Calculated properties

[r2SCAN on HSE06 geometries] 4H-SiC (P63mc), vanadium (V, which isn't a vacancy) on Si's site next to interstitial C, 4H polytype, charge +2, spin 1/2, on the quasi-cubic site of Si, about Cs symmetry, nucleus: Si with 4 C at 1.87 to 1.90 Å, 4.09 Å from the atom with the most spin, mean of 2 alike (remark: the isotropic part lacks core polarization): ²⁹Si isotropic hyperfine coupling constant = -16.6 MHz, anisotropic HF interaction constant b for ²⁹Si (defined by A∥ = a + 2b) = -2.42 MHz
[r2SCAN on HSE06 geometries] c-silicon, Zn_Si-Ni_i, charge -1, spin 1/2, about Cs symmetry, nucleus: Si with 4 Si at 2.36 Å, 5.88 Å from the atom with the most spin, mean of 2 alike (remark: the isotropic part lacks core polarization): ²⁹Si isotropic hyperfine coupling constant = -19.5 MHz, anisotropic HF interaction constant b for ²⁹Si (defined by A∥ = a + 2b) = -2.62 MHz
[PBEsol on HSE06 geometries] beta-silicon nitride (P6_3/m), Mg_Si-Si_N, charge 0, spin 1/2, on the N site with 3 Si at a mean 1.73 Å, about Cs symmetry, nucleus: Si with 3 N at 1.74 to 1.77 Å and 1 Mg at 2.45 Å, 3.11 Å from the atom with the most spin (remark: the isotropic part lacks core polarization): ²⁹Si isotropic hyperfine coupling constant = -502 MHz, anisotropic HF interaction constant b for ²⁹Si (defined by A∥ = a + 2b) = -31.0 MHz
[PBEsol on HSE06 geometries] alpha-quartz silica (P3_221), Ir_i defect, charge +2, spin 1/2, about C1 symmetry, nucleus: Si with 4 O at 1.58 to 1.68 Å, 2.94 Å from the atom with the most spin (remark: the isotropic part lacks core polarization): ²⁹Si isotropic hyperfine coupling constant = 3.57 MHz, anisotropic HF interaction constant b for ²⁹Si (defined by A∥ = a + 2b) = 0.56 MHz